First-principles data

Q: What does hybrid DFT (HSE06) give for Ca_Al–v_Al in w-AlN (M_tot = 1 μ_B at q = -1, M_tot = 2 μ_B at q = -2, metastable state at q = -2) (remark: a lower electronic state was found; the pair isn't bound at some charges; from an extrapolated curve; such barriers missed their lab check, and real ones can be far lower)?
A: The classical capture barrier from the configuration-coordinate curves (electron capture at charge -1) is 0.01 eV and the classical capture barrier from the configuration-coordinate curves (hole capture at charge -2) is 2.14 eV.

Task: estimate the r2SCAN molecular dynamics result for one impact of a neutral 50 eV Ar atom on p(2×2)-reconstructed Si(100) (initially bare, buckled dimers) after an uptake of 13.5 F atoms nm⁻² (normal incidence, aimed at a point 0.1 Å from the middle of the widest gap between the top atoms, trajectory passing 1.44 Å from F 0.5 Å below the top and 0.89 Å from Si 3.5 Å below the top, slab at 0 K, depth measured down from the host's highest atom, negative above it) (remark: one trajectory, not a mean).
Answer: gain in potential energy (at 515.3 fs) 15.25 eV

Task: estimate the HSE06 ΔSCF result for a Si atom (bonded to 3 O at 1.63 to 1.64 Å and 1 Si at 2.33 Å; 1.3 Å from the defect's centre; 5.2 Å into the amorphous SiO2 from the interface) at an O vacancy (charge 0; 5.8 Å into the amorphous SiO2 from the interface) in a stack of o-phase Hf₀.₅Zr₀.₅O₂(100) on an amorphous SiO₂ layer (remark: atoms' shifts narrowly missed their lab check; one small model of the interface; the alloy is an ordered stand-in; the frozen core made Si's shifts 12% too large in test molecules).
Answer: core-level Si 2p binding-energy shift (relative to the same atom without the defect) -0.66 eV

Task: estimate the rev-vdW-DF2 result for Ag diffusion along the coincidence interface of Cu(111) with two sheets of graphene (graphene strained by -1.5% and -1.5% to fit a 12:13 surface-cell match at 16.1° rotation) (remark: the same calculation in r2SCAN missed its lab check; an idealized interface).
Answer: activation energy including any defect formation (along [-101]) 1.36 eV, activation energy including any defect formation (along [1-21]) 1.36 eV, activation energy in the easiest direction minus the bulk's -0.34 eV and activation energy in the easiest direction minus the bulk's, plus the segregation energy -0.81 eV

Q: What does r2SCAN+rVV10 give for a single In adatom on bare wurtzite ZnO(10-10) (unreacted with the surface) (remark: this method missed its lab check)?
A: The binding energy against the free atom (positive if bound) is 2.34 eV.

Task: estimate the DFT (r2SCAN) result for P on O's site in β-Ga2O3 [C2/m] (on the O site with 3 Ga neighbours at a mean 1.87 Å, net spin 1 μB at charge +2 and 0 μB at charge +1, in a metastable form at charge +2) (remark: one charge is never the lowest (negative U); from an extrapolated curve; such values missed their lab check).
Answer: relaxation energy (charge +2, from the geometry of charge +1) 0.81 eV and Huang Rhys factor (charge +2, from the geometry of charge +1) 21

Task: estimate the DFT (r2SCAN) result for F_O in amorphous In-Ga-Zn-O (In:Ga:Zn = 5:1:3) (oxygen site, original nearest neighbors: Zn 1.99 Å, In 2.05 Å, In 2.09 Å) (remark: a learned potential made the glass; not checked against measurements; one site in one model).
Answer: Fermi level, counted upwards from the conduction band minimum, at which the ion takes two electrons and parts into a neutral O vacancy and a distant ion (charge +1) 0.65 eV

Q: What does DD-RSH-CAM give for Ru on In's site in InAl3P4 [P-43m] (an ordered alloy)?
A: The highest stable charge is 1 e and the lowest stable charge is -2 e.

Q: What does r2SCAN+rVV10 on rescaled rev-vdW-DF2 geometries give for diffusion of subsurface Si toward the Al/Ru-terminated RuAl(110) surface (Si coverage 1.3 nm⁻², outward, lowest-energy site at 2.15–4.3 Å depth → lowest-energy surface site) (remark: not checked against measurements; the slab may have a lower magnetic state; metastable, as a structure with a displaced host atom lies over 1 eV lower; the saddle leads to a state with a displaced host atom; not the effective barrier, as the route passes a lower minimum that would trap the atom)?
A: The energy of the saddle point relative to the starting site (without zero-point energy) is 0.16 eV.

Task: estimate the r2SCAN+rVV10 result for initially bare tetragonal SrTiO3(001), SrO-ended, after adsorbing 5.0 HF per nm² (1.21 nm² cell) (remark: a rebuilt layer, which a real surface needn't reach; from a provisional projection).
Answer: mean ICOHP of the intact back bonds to O before the modification (surface Sr bonded to 2 F of the added atoms) -0.63 eV and mean ICOHP of the intact back bonds to O after the modification (surface Sr bonded to 2 F of the added atoms) -0.49 eV

Q: What does hybrid DFT (HSE06) give for Au_Ge in diamond-cubic Ge [Fd3̄m, #227] (at the measured lattice, charge -2, spin 1/2, about Cs symmetry, nucleus: Ge with 4 Ge at 2.45 to 2.46 Å, 6.03 Å from the atom with the most spin, mean of 2 alike) (remark: sensitive to the k-mesh; the isotropic part lacks core polarization)?
A: The principal ⁷³Ge hyperfine value (smallest in size) is -14.2 MHz, the principal ⁷³Ge hyperfine value (middle in size) is -14.7 MHz and the principal ⁷³Ge hyperfine value (largest in size) is -20.3 MHz.

Q: What does PBEsol ΔSCF on r2SCAN+rVV10 geometries give for a Cl atom (bonded to Si, and to Zr of the surface; accepting an H bond from O) of intact adsorbed SiH2Cl2 on (1̄11)-oriented monoclinic ZrO₂ after surface hydroxylation (4.5 × 10¹⁴ OH/cm² in bridging sites) (areal coverage of 0.75 per square nanometer) (remark: not checked against measurements; at best metastable, as a reacted form is lower; a bond of the surface opens)?
A: The core-level Cl 2p3/2 binding-energy shift (relative to Cl bonded to Si in gaseous SiH2Cl2) is -3.28 eV.

Q: What does ωB97M-V/SMD//B3LYP-D4 give for the aqueous cleavage of the Si-H bond of SiF3-H by F⁻ with NH4⁺ (associative route in 1 M pre-associated etchant with 3 extra explicit solvent waters) (remark: this method missed its lab check; the change with temperature is unreliable)?
A: The Gibbs energy barrier at 80 °C (largest rise from the reactants or any minimum reached first) is 69.4 kJ/mol and the log10 of the Eyring rate per bond in s⁻¹ (80 °C, 1 mol/L of preassociated etchant) is 2.6.

Task: estimate the optB86b-vdW on r2SCAN geometries result for Ga_N in WN [Pm3̄m, #221] (remark: not checked against measurements).
Answer: solution energy (against bulk Ga and N2) 3.72 eV

Task: estimate the transition-state theory on PBEsol with r2SCAN+rVV10's prefactor result for a single Ti adatom at an A step (with a square microfacet) of Ag(111) (remark: the same calculation in r2SCAN+rVV10 missed its lab check on barriers; the adatom is metastable, as it's lower once it enters or rearranges the surface; the prefactor is assumed, and may be tenfold off).
Answer: rate per path of descending the step by exchange (25 °C) 1.2e+09 s⁻¹, rate per path of descending the step by exchange (100 °C) 5.3e+09 s⁻¹, rate per path of descending the step by exchange (250 °C) 2.8e+10 s⁻¹ and rate per path of descending the step by exchange (400 °C) 7.1e+10 s⁻¹

Q: What does DFT (r2SCAN) give for an excess Ag atom in non-crystalline In₂O₃ (charge q = +2, average of all cells) (remark: not checked against measurements; a learned potential made the glass; charge or spin leaves the guest in some cells)?
A: The barrier to migrate 10 Å from its lowest site is 2.63 eV.